First-principles data

magnesium metasilicate post-perovskite, uniaxially strained by +1% along [010]
functional: r²SCAN+D4
static dielectric constant ε0: 14
experiment: unstrained MgSiO3 (phase not stated): static permittivity = 6 (ceramic, at 1 MHz)

La2RhSe [R-3m]
functional: SOGGA
volume per atom: 26 Å³ per atom

TiCoAl₂ [P4/mmm]
functional: r2SCAN
volume per atom: 14 Å³ per atom

Ti2Ta2Ru [I4/mmm]
functional: HSE06
heat of formation: -0.3 eV/atom

V₅Co [Cmmm]
functional: HSE06
average DOS within approximately ±0.2 eV of the Fermi level: 0.656 states/eV per atom

CsRbCa₂As₂ [P4mm]
functional: PBEsol
Debye temperature ΘD from the average sound velocity: 179.2 K

strontium fluorotitanate (SrTiF₆) [R3̄m]
functional: PET-MAD-S 1.6+D3(BJ) (machine-learned potential)
heat of formation: -4.0 eV/atom

Mn₃HgTe₄ [P1]
functional: r2SCAN
a: 4.499 angstrom
b-axis length: 7.396 angstrom
lattice parameter c: 7.790 angstrom
ρ: 5.610 g/cm³
average nearest-neighbor distance ⟨dNN⟩: 2.741 angstrom
distance from mercury to the closest atom in its first coordination shell: 2.838 angstrom

LaPdMnGe₂ [I4̄m2], under biaxial strain of +1% in the (110) plane
functional: r2SCAN
remark: without LO-TO splitting
highest optical phonon frequency at Γ: 220 cm⁻¹

Sc₂HfN₃ [Immm]
functional: rMS-RPBEl
volume per atom: 12 Å³ per atom

LaAg₂Al₂ [I4/mmm], at 1.5 gigapascals
functional: LAK
volume per atom: 22 Å³ per atom

CsLi2As [R-3m]
functional: AM05
heat of formation: -0.5 eV/atom